Ru$_2$CsO$_8$ (space group R$\bar{3}$m) / r2SCAN / μ$_{0M}$: 0.057 T / spin polarisation P(E$_F$): 100 %
Co$_8$V$_5$ (space group R$\bar{3}$m) / r2SCAN / μ$_{0M}$: 0.74 T / spin polarisation P(E$_F$): -17 %
HfNi4Ir (space group F-43m) / r2SCAN / μ$_{0M}$: 0.25 T / spin polarisation P(E$_F$): -32 %
rhombohedral Hf4Co2IrCu (space group R-3m, No. 166) / r2SCAN / μ$_{0M}$: 0.18 T / spin polarisation P(E$_F$): 67 %
C$_{14}$H$_{12}$CoN$_8$ (space group P$\bar{1}$) / r2SCAN+rVV10 / μ$_{0M}$: 0.10 T
Co$_9$Hf$_2$Y (space group R$\bar{3}$m) / r2SCAN / μ$_{0M}$: 0.83 T / spin polarisation P(E$_F$): -57 %
ZnFeTi (space group I4mm) / r2SCAN / μ$_{0M}$: 0.29 T / spin polarisation P(E$_F$): -56 %
WFr$_3$F$_8$ (space group I$\bar{4}$2m) / r2SCAN+U / μ$_{0M}$: 0.048 T
GaFeNi$_2$ (space group P4/mmm) / r2SCAN / μ$_{0M}$: 0.98 T / spin polarisation P(E$_F$): -9 %; vs expt.: GaFeNi2 (orthorhombic martensite): saturation moment per atom = 0.792 μB (5 K)
KNi2S2 (space group I4/mmm) / r2SCAN / μ$_{0M}$: 0.36 T / spin polarisation P(E$_F$): -39 %
YCeK$_2$Se$_4$ (space group P2/m) / r2SCAN+rVV10 / μ$_{0M}$: 0.049 T
PuAgGa (space group P-6m2) / r2SCAN / μ$_{0M}$: 1.03 T / spin polarisation P(E$_F$): 46 %
Zr4Cu3Ga (space group Pmm2) / r2SCAN / μ$_{0M}$: 0.035 T / spin polarisation P(E$_F$): 1 %
Mg$_7$Y$_4$Ge$_6$ (space group C2/m) / r2SCAN / μ$_{0M}$: 0.023 T / spin polarisation P(E$_F$): 15 %
CoTl$_3$Rb$_3$Br$_8$ (space group R$\bar{3}$m) / r2SCAN+U+rVV10 / μ$_{0M}$: 0.061 T
FeNi2Ir (space group P4/mmm) / r2SCAN / μ$_{0M}$: 1.30 T / spin polarisation P(E$_F$): 4 %
Ru$_2$FeTa$_3$ (space group Cmmm) / r2SCAN / μ$_{0M}$: 0.26 T / spin polarisation P(E$_F$): 29 %
Ga$_3$Ni$_{12}$Fe (space group P4/mmm) / r2SCAN / μ$_{0M}$: 0.54 T / spin polarisation P(E$_F$): -51 %
PdAg$_7$F$_{12}$ (space group R$\bar{3}$) / r2SCAN / μ$_{0M}$: 0.038 T / spin polarisation P(E$_F$): -62 %
AlCeGeO (space group P4/nmm) / r2SCAN / μ$_{0M}$: 0.15 T / spin polarisation P(E$_F$): 77 %
KLiPu2S4 (space group Cmcm) / r2SCAN / μ$_{0M}$: 0.59 T
Sn$_3$La$_5$O (space group I4/mcm) / r2SCAN / μ$_{0M}$: 0.040 T / spin polarisation P(E$_F$): 59 %
PuTl$_3$Rb$_3$Br$_8$ (space group R$\bar{3}$m) / r2SCAN+U / μ$_{0M}$: 0.11 T
PuScCdO$_6$ (space group P$\bar{3}$1c) / r2SCAN / μ$_{0M}$: 0.097 T
Mn$_2$MgSr$_3$O$_7$ (space group Pmm2) / r2SCAN+U / μ$_{0M}$: 0.32 T / spin polarisation P(E$_F$): 68 %
CuPd$_2$Fe (space group I4/mmm) / r2SCAN / μ$_{0M}$: 0.86 T / spin polarisation P(E$_F$): -46 %
PdNiCo$_6$ (space group C2/m) / r2SCAN / μ$_{0M}$: 1.58 T / spin polarisation P(E$_F$): -58 %
Am2ZrTiO6 (space group I4/m) / r2SCAN+U / μ$_{0M}$: 1.27 T / spin polarisation P(E$_F$): 100 %
Ti$_8$U$_3$CaO$_{24}$ (space group P$\bar{1}$) / r2SCAN+U / μ$_{0M}$: 0.10 T
PuZnCl$_6$ (space group P$\bar{3}$1m) / r2SCAN+rVV10 / μ$_{0M}$: 0.22 T
Pt$_2$Fe (space group C2/m) / r2SCAN / μ$_{0M}$: 1.04 T / spin polarisation P(E$_F$): -41 %
Cu$_2$Bi$_5$O$_{12}$ (space group C2/m) / r2SCAN / μ$_{0M}$: 0.23 T / spin polarisation P(E$_F$): -86 %